r2SCAN + T-matrix and Boltzmann transport predicts that the F_As defect in zinc-blende indium(III) arsenide [F-43m, no. 216] (charge state +2, off-center F, free-carrier scattering neglected, defect concentration 1×10²⁰ cm⁻³) (remark: this method missed its lab check on dopants that give free carriers; the host's gap nearly or wholly closes in this functional; rough, as a distortion around the defect is nearly unstable) has a lattice thermal conductivity κL at 300 K in the mass-only approximation for defect scattering of 21.8 W/m·K. r²SCAN gives an H atom (neighbours Zn at 1.60 Å (which has 3 O), Zn at 1.71 Å (4 O); nearest O at 2.40 and 2.81 Å) at interstitial H (charge -1; as H on metal; nearest metals Zn at 1.6 Å, Zn at 1.7 Å, In at 2.7 Å, In at 3.4 Å and Ga at 3.6 Å) in a-In–Ga–Zn–O with cation ratio In:Ga:Zn = 5:1:6 (remark: such values missed their lab check, which had only other elements; a learned potential made the glass; usually not the lowest form at this charge; includes a lasting rearrangement of the glass) a ²H NMR quadrupolar coupling parameter C_Q of 0.050 MHz and an EFG asymmetry parameter η of 0.86. r²SCAN predicts that an O atom (bonded to 1 In, 1 Ga and 1 Zn; 3.06 Å from the defect) at an O vacancy (charge +2; the missing O was bonded to 3 In; nearest metals In at 2.2 Å, In at 2.3 Å, In at 2.4 Å, Zn at 2.8 Å and Ga at 3.4 Å) in InGaZnO4 (amorphous, quench rate = 3 K/ps) (remark: such values missed their lab check; a learned potential made the glass; includes a lasting rearrangement of the glass) has a C_Q(¹⁷O) of 3.94 MHz and an EFG asymmetry parameter η of 0.77. PBE0-D3(BJ) gives the gas-phase reaction SiH3Et → SiH3 + Et a reactant Si-C distance to the leaving group of 1.876 angstrom, a summed Wiberg-Mayer bond order to the departing ligand of 0.94, a relaxed force constant of the bond that breaks of 280 N/m, a QTAIM charge of the leaving ligand in the reactant of -0.67 e and a bond snapping energy (electronic, unrelaxed fragments) of 392 kJ/mol. r2SCAN on HSE06 geometries predicts that Mg on Si's site next to N on O's site in α-quartz SiO2 [P3221] (charge 0, spin 1/2, about C1 symmetry, nucleus: O with 1 Si at 1.56 Å and 1 Mg at 1.85 Å, 2.85 Å from the atom with the most spin) (remark: in a test radical the isotropic part was over 25% off the all-electron value) has a ¹⁷O isotropic hyperfine coupling constant of -4.46 MHz and an A_dip(¹⁷O) (A∥ = A_iso + 2A_dip) of -3.90 MHz. r2SCAN with HSE06 band edges gives Fe on Al's site in YAl3N4 [Cm] (an ordered alloy, on the 2a site with 4 N neighbours at a mean 1.96 Å) (remark: this method missed its lab check) a lowest stable charge state of -1 e. GGA-PBEsol gives ruthenium self-diffusion along the symmetric [1-210] tilt grain boundary on the (20-21) plane in hcp Ru (remark: the same calculation in r2SCAN missed its lab check) an energy barrier for ruthenium-vacancy migration parallel to [1-210] of 1.16 eV, an energy barrier for ruthenium-vacancy migration parallel to [10-1-4] of 2.52 eV and an Em(Ru_i) along [1-210], self-interstitial of 0.16 eV. unimolecular rate theory on r2SCAN-D4//PBE0-D3(BJ) predicts that gaseous BHCl2 (10 Pa in 100 Pa of N2) (remark: the same calculation in ωB97M-V missed its lab check on main-group rates) has a log₁₀ of the overall single-step unimolecular decomposition rate (s⁻¹) at 100 °C of -38.6, a log₁₀ of the overall single-step unimolecular decomposition rate (s⁻¹) at 200 °C of -28.0, a log₁₀ of the overall single-step unimolecular decomposition rate (s⁻¹) at 300 °C of -21.1 and a log₁₀ of the overall single-step unimolecular decomposition rate (s⁻¹) at 400 °C of -16.3. HSE predicts that the N_i defect in alpha-aluminium oxide [R-3c, no. 167] (charge 0, spin 1/2, about C1 symmetry, nucleus: Al with 6 O at 1.72 to 1.98 Å, 2.51 Å from the atom with the most spin) (remark: the isotropic part lacks core polarization) has a smallest-magnitude principal value of the ²⁷Al hyperfine tensor of 9.23 MHz, an intermediate-magnitude principal value of the ²⁷Al hyperfine tensor of 9.71 MHz and a principal ²⁷Al hyperfine coupling of largest magnitude of 18.8 MHz. HSE06-D3(BJ)//r2SCAN+rVV10 predicts that the reaction Hf* + 4 Cl* + Hdmae(g) → Hf vacancy + HfCl3(dmae)(g) + HCl(g) (dmae = 2-dimethylaminoethoxide) at a top Hf atom (originally bonded to 4 O and 3 Cl) on chlorinated monoclinic HfO2(-111), with 9.2 Cl per nm² (1.31 nm² cell) (remark: r2SCAN+rVV10 missed its lab check on which materials etch; includes the strain of a crowded layer; may include a rearrangement of the surface) has an overall energy of reaction per atom etched of 1.41 eV. rev-vdW-DF2//r2SCAN+rVV10 predicts that the reaction In* + 3 F* + 3 HCOOH(g) → In vacancy + In(HCOO)3(g) + 3 HF(g) at a top In atom (originally bonded to 6 F) on (01-12) surface of InF3 (A = 1.17 nm² per surface cell) (remark: r2SCAN+rVV10 missed its lab check on which materials etch) has an overall energy of reaction per atom etched of 3.01 eV. transition-state theory on optB88-vdW//r2SCAN+rVV10 gives the reaction HfCl4 → HfCl3* + Cl* at a full inhibitor layer of N,N-dimethylaniline (bound by PhNMe2 → C8H10N* + ½ H2; 2.0 per nm²) on clean (110) surface of tungsten (1.48 nm² surface unit cell, gas-phase pressure of 10 Pa) (remark: not checked against measurements; the product can fall back, so it assumes a further step that takes 1 s; with estimated vibrations) a log10 of the net rate per site in s⁻¹ at 150 °C, ignoring competing reactions of -5.1, a log10 of the net rate per site in s⁻¹ at 250 °C, ignoring competing reactions of -6.8 and a log10 of the net rate per site in s⁻¹ at 350 °C, ignoring competing reactions of -8.0. r2SCAN-D4//ωB97X-D3(BJ) gives the gas-phase dissociative electron attachment e⁻ + TeH(vinyl) → Te(vinyl) + H⁻ (remark: not checked against measurements) a thermochemical threshold at 0 K of 1.92 eV. r2SCAN+rVV10 gives the reaction Al-N + H2O → Al-OH + H-N of one molecule with one Al-N bond in AlN glass (a single bond of length 2.04 Å selected for low TS energy, target Al bound to 4 N, departing N bound to 4 Al at 87°, 114° and 116° from the bond) (remark: not checked against measurements; a learned potential made the glass; the search is unsure in glasses with a metal) a relative energy ΔE of the reactant complex (free gas + empty glass = 0) of 0.04 eV. PBEsol ΔSCF on HSE06 geometries predicts that a Si atom (bonded to 3 O at 1.65 to 1.74 Å and 1 Ti at 2.61 Å; bonded to the added Ti; 1.3 Å into the amorphous SiO2 from the interface) at Ti on Hf's site (charge -4; spin moment 2 μB; at the interface) in a stack of amorphous HfO2 on amorphous SiO2 (remark: atoms' shifts narrowly missed their lab check; one small model of the interface; includes a wider rearrangement of the stack; atoms move off their sites; the frozen core made Si's shifts 12% too large in test molecules) has a Si 2p initial-state shift with respect to the average binding energy in the interior of the amorphous SiO2 without the defect of -1.83 eV and a final-state contribution to the Si 2p core-level shift relative to the mean line inside defect-free amorphous SiO2 of -0.73 eV. PBE0-D3(BJ)/SMD//B3LYP-D4 with 12 explicit outer waters predicts that the aqueous half-reaction [Co(CH2N5)(H2O)5]²⁺ + e⁻ ⇌ [Co(CH2N5)(H2O)5]⁺ (ligand, in any protonation state: 5-aminotetrazolate) (remark: the method's mean absolute error on like measurements is 0.19 V; a ligand is largely a radical, so the oxidation state is only formal) has a standard half-cell reduction potential versus SHE of 1.57 V.